Crystal; Case; Theory; Remark; log10(k∞,max/s⁻¹) at 200 °C; log10(k∞,max/s⁻¹) at 300 °C; log10(k∞,max/s⁻¹) at 400 °C
gas-phase reaction Ga(nacnac)3 → Ga(nacnac)2 + nacnac; nacnac: N,N'-dimethyl-2,4-pentanediiminato; a collision-limit estimate on r²SCAN-D4//PBE0-D3(BJ); "not checked against measurements; the program warned about an electronic state"; -4.4; 0.4; 3.7
gas-phase reaction VFCl3 → VCl3 + F; -; a collision-limit estimate on ωB97M(2)//PBE0-D3(BJ); not checked against measurements; -33.0; -24.3; -18.2
gas-phase reaction AlCl3(SMe2) → AlCl3 + Me2S; -; a collision-limit estimate on r²SCAN-D4//PBE0-D3(BJ); not checked against measurements; 4.1; 6.6; 8.2
gas-phase reaction ReO3(OiPr) → ReO3 + OiPr; -; a collision-limit estimate on ωB97M-V//PBE0-D3(BJ); not checked against measurements; -24.9; -17.2; -11.7
gas-phase reaction HfCl3(NEtMe) → HfCl3 + NEtMe; -; a collision-limit estimate on r²SCAN-D4//PBE0-D3(BJ); not checked against measurements; -22.8; -15.5; -10.4
gas-phase reaction GaH2(CF3) → GaH(CF3) + H; -; a collision-limit estimate on r²SCAN-D4//PBE0-D3(BJ); not checked against measurements; -19.3; -13.0; -8.6
gas-phase reaction Mg(iBu)Cl → MgCl + iBu; -; a collision-limit estimate on CCSD(T)//PBE0-D3(BJ); not checked against measurements; -9.3; -4.4; -0.9
the gas-phase reaction Hf(nPr)4 → Hf(nPr)3 + nPr; -; a collision-limit estimate on PBE0-D3(BJ); not checked against measurements; -13.4; -7.5; -3.3